Computed values

Calculations on a C atom (in C5H7O2; bonded to H and 2 C, and to C of the surface) of reacted acetylacetone (enol) (split into C5H7O2 (on C and Si) and H (on C)) on bare 4H-SiC(11-20) (adsorption density 0.93 nm⁻²) with HSE06 ΔSCF on r2SCAN+rVV10 geometries (remark: other products may be lower) yield a C 1s core ionization energy (relative to the vacuum level of the surface with no adsorbate, calibrated using one experimental peak) of 289.80 eV and a C 1s chemical shift referenced to the substrate's own C 1s line of 1.90 eV.